First-principles data

Formula; System; Theory; Binding energy of the Mo 3d5/2 photoemission line (zero at the Fermi level, calibrated using one measured line) [eV]; Mo 3d5/2 BE shift from the substrate signal [eV]; Initial-state part of BE(Mo 3d5/2) − BE(substrate Mo 3d5/2) [eV]; Screening component of the substrate-referenced molybdenum 3d5/2 binding-energy shift [eV]
pristine Mo(110); "surface Mo atom (bonded to 10 Mo, and to C and O of the adsorbate; 0.1 Å above the adsorbate-free surface's top heavy atom; one of 2 alike) beside intact adsorbed CO, coverage 0.89 per nm²"; r2SCAN ΔSCF on r2SCAN+rVV10 geometries; 227.82; -0.08; 0.04; -0.12